Calculated properties

We ran RPBE on rescaled rev-vdW-DF2 geometries on Ge in place of one Si atom 2.7 Å below the Si-terminated IrSi(011) surface (axes b < a < c) (remark: the same calculation in rev-vdW-DF2 missed its lab check on pure metals) and found that its E_f(Ge_Si) with respect to solid Ge and Si is 0.88 eV and its impurity segregation energy, E(this site) − E(same site type 4.5 Å deep) is 0.03 eV.
When substitutional Y on the Ru site in amorphous Ru50Ta50 (mean over sites) is calculated with RPBE on r²SCAN geometries (remark: not checked against measurements; a learned potential made the glass; only 2 sites gave a value), the E_sub (vs. bulk Y and bulk Ru) is 1.99 eV.